Computed values

Al5P4As (Cm), V_Al (q = 0) center (site 1 of 5), relative to the pure elements, supercell of 50 atoms / DFT-PBEsol / E_form: 4.51 eV
La2PdSi3 (P6/mmm), As substituting for Si, 1 in 12 / DFT-PBEsol / electronic DOS in a window of about ±0.4 eV centered on the Fermi energy: 0.424 states/eV per atom
Sc6IrO12 (R-3), neutral Sc vacancy, 38-atom cell / DFT-r2SCAN / calculated energy gap between occupied and unoccupied states: 0.179 eV
β-HgS (F-43m), Ti substituting for Hg, 1 in 27 / optPBE-vdW (remark: doubtful: it includes the strain energy of another functional's geometry) / substitution energy E_sub: -2.47 eV
AuAgIn intermetallic (I4mm), (110)-oriented surface, thickness t = 9.0 Å / DFT-r2SCAN (remark: doubtful) / electronic DOS in a window of about ±0.2 eV centered on the Fermi energy: 0.266 states/eV per atom
C14 TiZn2 (P63/mmc) / DFT-PBEsol / magnetic moment per atom: 0.38 Bohr magnetons per atom
Sn2NiF6 (P-3), sheet, 1 layer / DFT-r2SCAN / ionization energy: 7.03 eV
CrGeO4 (I41md) / DFT-PBEsol / compression modulus: 248 GPa
Au5Ag4In2 intermetallic (Pbam), V_Au (q = 0) center (next to 8 Ag and 4 Au), supercell size: 44 atoms / DFT-r2SCAN / electronic DOS in a window of about ±0.4 eV centered on the Fermi energy: 0.280 states/eV per atom
RhNi3 intermetallic (I4/mmm) / optB86b-vdW / magnetic moment per atom: 0.64 Bohr magnetons per atom
Sc2CoGa intermetallic (P4/mmm), V_Ga (q = 0) center, supercell size: 32 atoms / DFT-r2SCAN / electronic DOS in a window of about ±0.4 eV centered on the Fermi energy: 0.460 states/eV per atom / spin polarisation in the vicinity of the Fermi level: 18.31 % / total spin magnetic moment of the cell: 5.816 μB / maximum spin magnetic moment on a single atom: 1.521 μB
Pd2CoNiSn8 intermetallic (I4/mmm) / PET-OMat-S (machine-learned potential) / polycrystalline shear wave velocity: 1.413 km s⁻¹ / elastic Debye temperature θD: 169.9 K
Sc5Al3N8 (P4mm), neutral Al vacancy (site 2 of 2), 32-atom cell, from the pure elements / DFT-r2SCAN / E_form: 7.74 eV
Ga3P2As (C2/m), V_Ga (q = 0) center (next to 1 Ga and 3 P), supercell size: 36 atoms / PBEsol+D3 (remark: doubtful) / total spin magnetic moment of the cell: 0.318 μB / maximum spin magnetic moment on a single atom: 0.035 μB
LaYOs4 intermetallic (F-43m) / DFT-r2SCAN / lattice parameter a: 7.643 angstrom
C15 Co2Ta (Fd-3m), Pt_Ta center, 1-in-8 replacement / DFT-PBEsol / substitution energy E_sub: -0.43 eV
Ni18Al4GaSi (nickel aluminum gallium silicide) (I4/mmm) / DFT-PBEsol / magnetic moment per atom: 0.14 Bohr magnetons per atom
Y6RhZn5 (Cmmm) / optPBE-vdW / electronic DOS in a window of about ±0.4 eV centered on the Fermi energy: 0.705 states/eV per atom
Al2SnI6 (aluminum tin iodide) (R3) / HSE06+D3 / calculated energy gap: 2.79 eV
MnB3 (C2/m) / mTASK / electronic DOS in a window of about ±0.4 eV centered on the Fermi energy: 0.184 states/eV per atom / spin polarisation in the vicinity of the Fermi level: 7.01 % / maximum spin magnetic moment on a single atom: 2.062 μB
A-type Tb2O3 / rMS-RPBEl / electronic DOS in a window of about ±0.2 eV centered on the Fermi energy: 1.923 states/eV per atom / spin polarisation in the vicinity of the Fermi level: -100 % / maximum spin magnetic moment on a single atom: 5.817 μB
BaAg2Sn2 intermetallic (Fmmm) / DFT-HSE06 / calculated energy gap: 0.00 eV
Fe3Pd5 intermetallic (P4/mmm) / HSEsol / calculated energy gap: 0.00 eV
Bi4AlGa3O12 (bismuth aluminum gallium oxide) (P2) / SevenNet-0 (machine-learned potential) / polycrystalline shear wave velocity: 2.261 km s⁻¹ / elastic Debye temperature θD: 309.3 K
Ru5RhPt2 (P3m1), (11-20) surface, 5.4 Å film / DFT-HSE06 / calculated energy gap: 0.00 eV
Bi5AsSb2Se4Te8 (Pm) / r²SCAN+D3(BJ) (remark: doubtful: the cells may differ in a second way, such as a distortion that only some of them made, so their differences needn't come from the stated change) / mixing energy relative to Bi3SbSe2Te4 and As3SbSe2Te4 in the R3m structure: 9.735 meV per atom
monoclinic AlNbO4 (C2/m), Ir substituting for Nb, 25% Ir / DFT-HSE06 / calculated largest energy gap near the Fermi level: 2.075 eV / calculated energy gap between occupied and unoccupied states: 2.075 eV / total spin magnetic moment of the cell: 2 μB
SnPt3S8 (tin platinum sulfide), Sn_Pt (q = 0) center (site 1 of 2) in a sheet, supercell size: 36 atoms / HSE03+SOC / calculated largest energy gap near the Fermi level: 2.325 eV / calculated energy gap between occupied and unoccupied states: 2.325 eV
HfRhNiSn intermetallic (F-43m), (110)-oriented surface, thickness t = 9.0 Å / r²SCAN+rVV10 / surface energy γ: 1.74 J m⁻²
MgCd2Se3 (magnesium cadmium selenide) (P-3m1), (10-10)-oriented surface, thickness t = 3.4 Å / DFT (LDA) / ionization energy: 5.49 eV
Zr4InSiC2 (P-6m2) / r²SCAN+D3(BJ) / electronic DOS in a window of about ±0.2 eV centered on the Fermi energy: 0.357 states/eV per atom
Al2B6N5P3 (P3m1) / r²SCAN0 / calculated largest energy gap near the Fermi level: 1.728 eV / calculated energy gap between occupied and unoccupied states: 1.728 eV